Crystal	Space group	System	Functional	Remark	Result
H3PO4 + SiF(OH)2(NHSiH3) → SiH3(NH2) + SiF(OH)2(OP(O)(OH)2) in aqueous solution	-	pure water as a continuum only, non-dissociated solutes at 1 mol/L	DLPNO-CCSD(T)/CBS//B3LYP-D4 plus ωB97M-V/SMD solvation	checked against only a few measurements	change in Gibbs energy on reaction at 25 °C -23.2 kJ mol⁻¹
Mn(OH)⁺ + OH⁻ channel in the electron-impact ion-pair dissociation of gas-phase Mn(OH)2	-	-	CCSD(T)//ωB97X-D3(BJ)	not checked against measurements	thermodynamic energy threshold E_thr at 0 K 10.18 eV
β-Si3N4(0001) with 6.0 NH2 and 6.0 NH per nm², after adsorbing 4.0 HF per nm²	-	reaction HF(g) → HF(surface, split or whole), 1.50 nm² cell	rev-vdW-DF2//r2SCAN+rVV10	not checked against measurements	mean reaction energy between zero coverage and this coverage -1.16 eV; mean reaction energy between 2.7 nm⁻² and this coverage -1.22 eV
amorphous indium-zinc oxide (2:1 In:Zn)	-	Zn atom (bonded to 5 O; 3.28 Å from the defect) at an O vacancy (charge 0; the missing O was bonded to 2 In and 2 Zn; nearest metals In at 1.7 Å, Zn at 2.2 Å, In at 2.4 Å, Zn at 2.6 Å and Zn at 3.3 Å)	HSE06 on r2SCAN geometries	such values missed their lab check; a learned potential made the glass	⁶⁷Zn quadrupolar coupling constant C_Q 18.5 MHz
atomic F adsorbed on amorphous SiO2 with 4.1 Si-CH3 per nm²	-	coverage 0.69 per nm², reacted: on 1 Si, CH3 came loose from the slab, and in the surface 1 Si-C bond opened	HSE06-D3//r2SCAN+rVV10	not checked against measurements; one small patch, and a learned potential made the glass; other products may be lower	energy change on reactive adsorption of the gas-phase molecule (negative if exothermic) -3.01 eV
amorphous-phase InGaZnO4	-	O atom (of a hydroxyl; neighbours In at 2.23 Å (which has 5 O), In at 2.31 Å (6 O), In at 2.34 Å (3 O); H at 0.977 Å; 0.98 Å from the defect) at interstitial H (charge -1; as a hydroxyl; nearest metals In at 2.5 Å, In at 2.5 Å, In at 2.6 Å, Zn at 2.9 Å and Ga at 3.1 Å)	HSE06 on r2SCAN geometries	such values missed their lab check; a learned potential made the glass; metals trap two of the electrons, and in HSE06 such forms are almost never as stable as charge +1; includes a lasting rearrangement of the glass	¹⁷O C_Q -4.87 MHz; asymmetry η_Q of the quadrupole coupling tensor 0.37
one zinc atom on a free-standing graphene sheet with a 21.8° tilt boundary of 5- and 7-membered carbon rings	-	-	HSE06+rVV10 on r2SCAN+rVV10 geometries	the same calculation in r2SCAN+rVV10 missed its lab check	binding energy at the most stable site, relative to the free atom (positive = bound) 0.15 eV; energy at the penetration transition state, referenced to the free atom 7.65 eV; energy at the global minimum site vs. adatom on the pristine sheet 0.00 eV; energy of the penetration transition state referenced to the adatom on the pristine sheet 7.80 eV
a-HfO2 with an OH site density of 6.7 sites/nm²	-	reaction [C6H6N]* + Ru(EtCp)2 → EtCp* + [C6H6N]Ru(EtCp) (Ru(EtCp)2 = bis(ethylcyclopentadienyl)ruthenium) at a full inhibitor layer of aniline (bound by aniline + OH* → C6H6N* + H2O; 4.2 per nm²), 1.19 nm² supercell	optB88-vdW//r2SCAN+rVV10	not checked against measurements; from a constrained structure, not a true saddle; one patch of a glass that a learned potential made	transition-state energy referenced to the reactants at infinite separation 4.70 eV; activation barrier relative to the adsorbed state 5.70 eV
SiBrCH3* → SiCH3* + Br* on the Si-terminated tetragonal WSi2(112) surface	-	-	rev-vdW-DF2	this method missed its lab check	reaction barrier measured from the adsorbed reactant 0.21 eV
Pca21-phase ZrO2 doped with 6.25% Y and 6.25% Ga (cation-site basis) and containing 3.12% compensating O vacancies (O-site basis)	-	no applied stress, one SQS realization with cell contents Zr28Y2Ga2O62	r2SCAN	not checked against measurements	a-axis length 5.270 Å; b 5.092 Å; c 5.107 Å
silicon	Fd-3m	substitutional Ti on the Si site at the interstitial-type Frank partial dislocation, Burgers vector 1/3⟨111⟩, line along ⟨110⟩, fault plane (111), core structure: 5/7 ring, with every atom fourfold, one defect per 15.4 Å of line	dielectric-dependent r2SCAN hybrid on r2SCAN geometries	the same calculation in r2SCAN missed its lab check	E_b to the dislocation (q = 0, E_b > 0 attractive) 1.83 eV
surface reaction Al(CH3)2BrCl_ads → Al(CH3)BrCl_ads + CH3_ads at the Al/Sc-terminated (111) surface of Al3Sc	-	-	r2SCAN+rVV10//rev-vdW-DF2	this method puts whole depositions too far uphill	ΔE_rxn (species adsorbed separately) -0.44 eV
amorphous-phase Ga2O3	-	O atom (of a hydroxyl; neighbours Ga at 1.84 Å (which has 4 O), Ga at 1.87 Å (5 O); H at 1.006 Å; 1.01 Å from the defect) at interstitial H (charge +1; as a hydroxyl; nearest metals Ga at 2.3 Å, Ga at 2.4 Å, Ga at 2.4 Å, Ga at 2.8 Å and Ga at 3.0 Å)	r2SCAN ΔSCF	a learned potential made the glass; without the cell's charged background, about 0.2 eV higher per unit of positive charge	O 1s BE shift vs. mean O BE of the defect-free film 1.41 eV
single Mn atom on freestanding GaS monolayer with one S vacancy in the top S layer	-	-	RPBE on r2SCAN+rVV10 geometries	the same calculation in r2SCAN+rVV10 missed its lab check	binding energy at the most stable site, relative to the free atom (positive = bound) 2.54 eV; energy at the penetration transition state, referenced to the free atom 0.11 eV; energy at the global minimum site vs. adatom on the pristine sheet -2.62 eV; energy of the penetration transition state referenced to the adatom on the pristine sheet 0.04 eV
gaseous InMe2(OtBu)	-	name: (tert-butoxo)dimethylindium	ωB97X-D3(BJ)	-	zero-point energy 5.369 eV
Ti–O bond cleavage in Ti(OH)2F-OTi(OH)3 (a cluster model of TiO2) by HCl in aqueous solution	-	extra explicit H2O: 3, etchant: 1 mol/L, preassociated, pathway: metal binds incoming ligand first	ωB97M-V/SMD//B3LYP-D4	this method missed its lab check; the change with temperature is unreliable; the metal has fewer neighbors than in many solids, so may react far more easily than its film; the metal may hold too few waters; ωB97M-V's barriers on metals are below measured ones; forms with a further bridge, which can be much lower, were left out	ΔG‡(80 °C, largest rise from reactants or any earlier minimum) 32.4 kJ mol⁻¹; log10 of the per-bond transition state theory rate in s⁻¹ at 80 °C with 1 M preformed etchant complex 8.1
amorphous In-Ga-Zn oxide (In:Ga:Zn = 2:1:3)	-	O atom (bonded to 1 In, 1 Ga and 1 Zn; 2.83 Å from the defect) at an O vacancy (charge +2; the missing O was bonded to 2 In, 1 Ga and 1 Zn; nearest metals In at 2.4 Å, In at 2.5 Å, Zn at 2.6 Å, Ga at 2.8 Å and Zn at 2.9 Å)	r2SCAN	such values missed their lab check; a learned potential made the glass	¹⁷O C_Q 4.82 MHz; asymmetry η_Q of the quadrupole coupling tensor 0.48
adsorbed CH3CH2CH2 on the Si termination of C49-TiSi2(021) (indexed with a < c < b)	-	-	r2SCAN+rVV10//rev-vdW-DF2	the same calculation in rev-vdW-DF2 missed its lab check	formation energy with CH4(g) and H2(g) as reference states 1.05 eV
amorphous indium-gallium oxide (1:1 In:Ga)	-	O atom (neighbours Ga at 2.02 Å (which has 5 O), In at 2.17 Å (5 O), In at 2.19 Å (6 O), Ga at 2.27 Å (4 O); 2.37 Å from the defect) at an O vacancy (charge 0; the missing O was bonded to 3 In and 1 Ga; nearest metals Ga at 1.8 Å, In at 1.8 Å, In at 2.2 Å, In at 2.5 Å and Ga at 3.3 Å)	LAK on r2SCAN geometries	such values missed their lab check; a learned potential made the glass	¹⁷O C_Q 2.20 MHz; asymmetry η_Q of the quadrupole coupling tensor 0.77
removal of one hydrogen atom from an isolated TaHCl3 molecule to leave TaCl3	-	-	ωB97M-V//ωB97X-D3(BJ)	not checked against measurements; a ground state's spin is unsure; spin-contaminated	0 K bond dissociation energy 2.79 eV
hexagonal AlN (layered, basal planes fixed flat) with site occupancies of 8.33% Mg (cation) and 8.33% O (anion)	-	no applied stress, one SQS realization with cell contents Al44Mg4N44O4	HSE06 on r2SCAN+rVV10 geometries	not checked against measurements	VBM position with the wurtzite VBM as zero, anion-aligned 0.96 eV; shift of the conduction band minimum from its wurtzite-phase value, referenced to the anions 0.35 eV
wurtzite GaN	P63mc	Ge on Ga's site next to a vacancy of Ga, charge +1, spin 3/2, about C1 symmetry, nucleus: Ga with 4 N at 1.93 to 1.94 Å, 1.94 Å from the atom with the most spin	r2SCAN on HSE06 geometries	the ground state is unsure	C_Q(⁶⁹Ga) 9.62 MHz; net spin within the atom's Voronoi cell -0.004 electrons
AcOOH oxidation in aqueous medium of the Si–Ge bond in a cluster mimicking SiGe beneath a native oxide film (Si(OSiH3)3-GeH3)	-	reactants plus 3 explicit H2O, etchant conc. 1 M, multistep oxidative route	ωB97M-V/C-PCM//B3LYP-D4	this method missed its lab check; in ωB97M-V/SMD it lies below a neighboring minimum, so is no barrier from that side	relative Gibbs energy of TS1 (Si-O bond forming and H transfer, 25 °C, separated reactants taken as zero) 81.7 kJ mol⁻¹
the gas-phase reaction AlH2(NEt2) → AlH2(NHEt) + C2H4	-	-	transition-state theory on PBE0-D3(BJ)	not checked against measurements	log10 of the HPL rate constant k∞ in s⁻¹ at 200 °C -19.7; log10 of the HPL rate constant k∞ in s⁻¹ at 300 °C -13.8; log10 of the HPL rate constant k∞ in s⁻¹ at 400 °C -9.7
reaction Ti(N(CH3)2)2* + H* → Ti(N(CH3)2)* + HN(CH3)2* on Si/Ti-terminated Ti5Si3(0001)	-	-	harmonic transition-state theory on r2SCAN+rVV10//rev-vdW-DF2	the same calculation in rev-vdW-DF2 missed its lab check on barriers; run without spin, with rev-vdW-DF2's change with spin added; the program warned about an electronic state; the saddle is only one stage's, and another may be higher; DFT didn't follow the whole path	log10 k_fwd (s⁻¹ per site, unit coverages) at 200 °C -10.9; log10 k_fwd (s⁻¹ per site, unit coverages) at 300 °C -6.5; log10 k_fwd (s⁻¹ per site, unit coverages) at 400 °C -3.4; log10 of the reverse rate constant in s⁻¹ at 300 °C, per site at unit coverages 9.3
layered hexagonal GaN alloyed with Gd (16.7% of the cation sublattice), flat layers imposed	-	epitaxially strained to the (0001) plane of the wurtzite phase at -1% biaxial strain, single Ga40Gd8N48 SQS	r2SCAN	the same calculation in HSE06 missed its lab check; 4f levels left out	calculated energy band gap (counting any defect levels) 1.89 eV
gaseous SFCl⁺	-	doublet, cation of: chlorofluorosulfur	ωB97X-D3(BJ)	-	Hirshfeld atomic charge of S 0.64 e; Hirshfeld atomic charge of F 0.05 e; Hirshfeld atomic charge of Cl 0.32 e; net Hirshfeld spin population at the S site 0.66; net Hirshfeld spin population at the F site 0.11; net Hirshfeld spin population at the Cl site 0.23
reaction Mo(N(CH3)2)3* → Mo(N(CH3)2)2* + N(CH3)2* on Mo(321)	-	-	optB88-vdW//rev-vdW-DF2	the same calculation in rev-vdW-DF2 missed its lab check	reaction barrier measured from the adsorbed reactant 0.02 eV
amorphous In2O3	-	In atom (bonded to 6 O; to 5 O without the defect; 2.49 Å from the defect) at interstitial H (charge -1; as a hydroxyl; nearest metals In at 2.2 Å, In at 2.4 Å, In at 2.5 Å, In at 3.0 Å and In at 3.4 Å)	r2SCAN	such values missed their lab check, which had only other elements; a learned potential made the glass; it may ionize in a larger cell; metals trap two of the electrons, and in HSE06 such forms are almost never as stable as charge +1	C_Q(¹¹⁵In) 250 MHz; asymmetry η_Q of the quadrupole coupling tensor 0.18
gas-phase reaction TiBr4 → TiBr3 + Br	-	-	PBE0-D3(BJ)	not checked against measurements	Δ_rH(298 K) 302.8 kJ mol⁻¹; Δ_rS(298 K, 1 bar) 150 J/(mol K)
the gas-phase dissociative ionization e⁻ + RuCl2Br → RuClBr⁺ + Cl + 2 e⁻	-	-	r2SCAN-D4//ωB97X-D3(BJ)	not checked against measurements	thermodynamic energy threshold E_thr at 0 K 12.09 eV
a-In–Ga–Zn–O with cation ratio In:Ga:Zn = 4:2:3	-	In atom (bonded to 5 O; to 4 O without the defect; 2.74 Å from the defect) at interstitial H (charge -1; as a hydroxyl; nearest metals Zn at 2.3 Å, Ga at 2.3 Å, Zn at 2.6 Å, Zn at 2.7 Å and In at 2.7 Å)	HSE06 on r2SCAN geometries	such values missed their lab check, which had only other elements; a learned potential made the glass; metals trap two of the electrons, and in HSE06 such forms are almost never as stable as charge +1	C_Q(¹¹⁵In) 160 MHz